Simulation summary

Calculations on cubic ZrNi4Ag (space group F-43m) with r²SCAN yield a CIE L* of 82, a CIELAB a* of 3, a yellowness (b*) of 9 and a chroma in the CIE L*a*b* colour space of 9.
With r²SCAN, we obtain for cubic Hf2MoCu (space group Fm-3m) a CIE L* of 82, a CIELAB a* of -5, a yellowness (b*) of 14 and a chroma in the CIE L*a*b* colour space of 15.
Calculations on rhombohedral BaAu6Si (space group R-3m) with r²SCAN yield a CIE L* of 82, a CIELAB a* of -4, a yellowness (b*) of 3 and a chroma in the CIE L*a*b* colour space of 5.
Calculations on MoPt2GeSi2 (space group Pmc21) with r²SCAN yield a CIE L* of 74, a CIELAB a* of 0.00, a yellowness (b*) of 0.00 and a chroma in the CIE L*a*b* colour space of 0.00.
Calculations on Ta8NbW2 (space group C2/m) with r²SCAN yield a CIE L* of 74, a CIELAB a* of 2, a yellowness (b*) of 0.00 and a chroma in the CIE L*a*b* colour space of 2.
With r²SCAN, we obtain for hexagonal Y2Ni3Cu (space group P63/mmc) a CIE L* of 83, a CIELAB a* of 1, a yellowness (b*) of 3 and a chroma in the CIE L*a*b* colour space of 3.
With r²SCAN, we obtain for rhombohedral Sc2InP (space group R-3m) a CIE L* of 74, a CIELAB a* of -1, a yellowness (b*) of 0.00 and a chroma in the CIE L*a*b* colour space of 1.
With r²SCAN, we obtain for Zr3Al3C (space group Fd-3m) a CIE L* of 74, a CIELAB a* of 0.00, a yellowness (b*) of -2 and a chroma in the CIE L*a*b* colour space of 2.